Calculated properties

We ran DFT-r2SCAN on MgHf3Ir2NiIn2 [Amm2] and found that its density is 12.69 g/cc, its mean nearest-neighbour distance is 2.667 Å, its unit-cell edge length a is 3.269 Å, its length of lattice vector b is 13.16 Å, its c is 7.499 Å and its average of the 13 shortest interatomic distances from the Hf site is 3.036 Å.
We ran DFT-r2SCAN on Ga₂HgNiSr [No. 123] and found that its density is 7.451 g/cc, its mean nearest-neighbour distance is 2.550 Å, its unit-cell edge length a is 4.631 Å, its c is 5.054 Å and its average of the 6 shortest interatomic distances from the Ni site is 2.386 Å.
We ran DFT-r2SCAN on In₃Zn₃Ag₂ [No. 155] and found that its density is 8.237 g/cc, its mean nearest-neighbour distance is 2.717 Å, its unit-cell edge length a is 7.550 Å, its c is 9.267 Å and its average of the 14 shortest interatomic distances from the In site is 3.127 Å.
When Cu2MnGeS2Te2 [C2] is calculated with DFT-r2SCAN, the density is 5.164 g/cc, the mean nearest-neighbour distance is 2.380 Å, the unit-cell edge length a is 12.45 Å, the length of lattice vector b is 5.735 Å, the c is 5.755 Å and the β (conventional cell) is 116.1 °.
We ran DFT-PBEsol on CoIrZr₂ [No. 166] and found that its density is 10.81 g/cc, its mean nearest-neighbour distance is 2.785 Å, its unit-cell edge length a is 4.548 Å, its c is 11.16 Å and its average of the 8 shortest interatomic distances from the Zr site is 2.787 Å.
We ran DFT-r2SCAN on Al₄CuNi [No. 12] and found that its density is 4.670 g/cc, its mean nearest-neighbour distance is 2.594 Å, its unit-cell edge length a is 8.457 Å, its length of lattice vector b is 3.643 Å, its c is 5.632 Å and its β (conventional cell) is 109.4 °.
We ran DFT-r2SCAN on Zr₅HfC₆ [No. 191] and found that its density is 7.194 g/cc, its mean nearest-neighbour distance is 2.345 Å, its unit-cell edge length a is 5.220 Å, its c is 6.912 Å and its average of the 5 shortest interatomic distances from the C site is 2.356 Å.
We ran DFT-HSE06 on ZnSrSi₂O₆ [No. 148] and found that its density is 4.206 g/cc, its mean nearest-neighbour distance is 1.873 Å, its unit-cell edge length a is 4.827 Å, its c is 17.91 Å and its average of the 3 shortest interatomic distances from the Si site is 1.770 Å.
When K2ZnH4 [I4/mmm] is calculated with DFT-PBEsol, the density is 2.503 g/cc, the mean nearest-neighbour distance is 2.086 Å, the unit-cell edge length a is 3.860 Å, the c is 13.14 Å and the average of the 6 shortest interatomic distances from the Zn site is 1.889 Å.
When Y3PdAg2 [P4/mmm] is calculated with DFT-r2SCAN, the density is 7.078 g/cc, the mean nearest-neighbour distance is 3.081 Å, the unit-cell edge length a is 3.559 Å, the c is 10.90 Å and the average of the 8 shortest interatomic distances from the Pd site is 3.039 Å.
We ran DFT-PBEsol on AgNi4Sn [F-43m] and found that its density is 9.862 g/cc, its mean nearest-neighbour distance is 2.531 Å, its unit-cell edge length a is 6.773 Å and its average of the 6 shortest interatomic distances from the Ni site is 2.395 Å.
We ran DFT-PBEsol on ordered Cu₂HgSn₀.₅Ge₀.₅Te₄ [No. 38] and found that its density is 6.729 g/cc, its mean nearest-neighbour distance is 2.603 Å, its unit-cell edge length a is 8.742 Å, its length of lattice vector b is 8.727 Å, its c is 12.08 Å and its average of the 4 shortest interatomic distances from the Te site is 2.661 Å.
Experiment gives ZnS (wurtzite, P63mc) a density of 4 g/cm³ (specific gravity). When rock-salt zinc monosulfide is calculated with DFT-HSE06, the density is 4.956 g/cc, the mean nearest-neighbour distance is 2.537 Å, the unit-cell edge length a is 5.074 Å and the minimum distance from Zn to any other atom is 2.537 Å.
When In4AlN4As [R3m] is calculated with DFT-r2SCAN, the density is 6.185 g/cc, the mean nearest-neighbour distance is 2.132 Å, the unit-cell edge length a is 3.554 Å, the c is 45.45 Å and the average of the 4 shortest interatomic distances from the N site is 2.142 Å.
When GaCu₈ [No. 139] is calculated with DFT-r2SCAN, the density is 9.044 g/cc, the mean nearest-neighbour distance is 2.532 Å, the unit-cell edge length a is 7.655 Å, the c is 3.622 Å and the average of the 12 shortest interatomic distances from the Ga site is 2.568 Å.
We ran DFT-PBEsol on Fe7InN2 [P4/mmm] and found that its density is 8.240 g/cc, its mean nearest-neighbour distance is 2.026 Å, its unit-cell edge length a is 3.807 Å, its c is 7.422 Å and its average distance from the Fe site to its first coordination shell is 2.243 Å.